When GeWO5 (space group Amm2, No. 38) is calculated with PBE, the volume is 13 Å³/atom.

We ran LDA on WPBr (space group P-6m2, No. 187) and found that its density of states within about 0.2 eV of the Fermi level is 0.875 states/eV per atom.

When B2Te5 (space group I4/m, No. 87) is calculated with PW91, the lowest optical phonon at the zone centre (negative if imaginary) is 85.73 cm⁻¹.

When CoCl2 (cobalt chloride) (space group P-3m1, No. 164) (in the CoBr2 lattice) is calculated with rVV10 (remark: doubtful), the hole mass (harmonic mean over directions) is 6.742 m_e.

We ran HSE06@PBE on Li2HgSi2O6 (space group R-3, No. 148) and found that its calculated smallest direct gap is 3.482 eV.

When NbN (niobium nitride) (space group Fm-3m, No. 225) (in the ZrN lattice) is calculated with PBEsol (remark: doubtful), the mean Fermi velocity is 7.279 10⁵ m/s.

When Ca2In2O5 (space group I4/mmm, No. 139) is calculated with r2SCAN, the lowest optical phonon at the zone centre (negative if imaginary) is -321.7 cm⁻¹.

When RuNiCu (space group P3m1, No. 156) is calculated with SevenNet-0 (machine-learned potential), the elastic constant C44 is 54.86 GPa, the Poisson's ratio (Hill average) is 0.366, the longitudinal speed of sound in a polycrystal is 4.753 km/s, the transverse speed of sound in a polycrystal is 2.187 km/s and the elastic Debye temperature is 317.7 K.

When fcc cobalt is calculated with PBEsol, the bulk modulus is 244 GPa. Experimentally, it has a bulk modulus of 187 GPa (fcc).

We ran Stillinger-Weber (force field) on Cd4HgSe2Te3 (space group Imm2, No. 44) (under biaxial strain of -0.5% in the (100) plane) and found that its volume is 31 Å³/atom.

We ran GFN1-xTB (tight binding) on InGaAlAs3 (space group P3m1, No. 156) and found that its volume is 24 Å³/atom.

We ran MS2 on CoIr2NiSi4 (space group Pm, No. 6) and found that its density of states within about 0.2 eV of the Fermi level is 0.288 states/eV per atom.